Simulation summary

| Crystal | Space group | System | Method | Theoretical energy gap between occupied and unoccupied states [eV] | net magnetic moment of the simulation cell (spin only) [μ_B] | Maximum local spin moment [μ_B] |
|---|---|---|---|---|---|---|
| Mg₂VBr₆ | P-31m, #162 | Se replacing Br, dopant: Se, 16.7% | hybrid DFT (HSE06) | 1.653 | 2 | 2.393 |